Computed values

PBE predicts that Co1 Ru1 Si2 [P2<sub>1</sub>] has a shortest interatomic distance of 2.325 Å. PBE predicts that Li2CoTiO4 [C2/m] has a shortest interatomic distance of 1.992 Å. PBE gives Al1 Ga1 N3 Sc1 [C2/c] a shortest interatomic distance of 2.051 Å. r²SCAN gives Hf1 O4 Sn1 [C2/m] a shortest interatomic distance of 2.035 Å. PBE gives Al1 In1 N4 Sc1 Y1 [Cm] a shortest interatomic distance of 1.929 Å. PBE gives N5 Nb3 Ta2 [C2] a shortest interatomic distance of 2.224 Å. PBE predicts that Ge1 Ir1 Pt1 Si1 [P2<sub>1</sub>/m] has a shortest interatomic distance of 2.392 Å. PBEsol gives thortveitite (scandium pyrosilicate) [C2/m] a shortest interatomic distance of 1.627 Å. LDA predicts that Al9 Nb1 Ta2 [C2/m] has a shortest interatomic distance of 2.681 Å. PBE gives NiFe [C2/m] a shortest interatomic distance of 2.460 Å. LDA gives the Ag1 Li2 Sn1 (110) surface [Fm-3m] (film thickness 8.9 Å) (remark: doubtful) a shortest interatomic distance of 2.771 Å. PBE gives C3 Ge2 Si1 [Cm] a shortest interatomic distance of 1.572 Å. PBEsol predicts that Ge6 Pb1 Si4 Sn1 [Cm] has a shortest interatomic distance of 2.388 Å. PBE predicts that YNbO<sub>4</sub> (yttrium orthoniobate) [P2<sub>1</sub>] has a shortest interatomic distance of 1.899 Å. PBEsol predicts that Al5 Ni2 [C2/m] has a shortest interatomic distance of 2.455 Å. PBE gives Pt2Ni3 [C2/m] a shortest interatomic distance of 2.567 Å.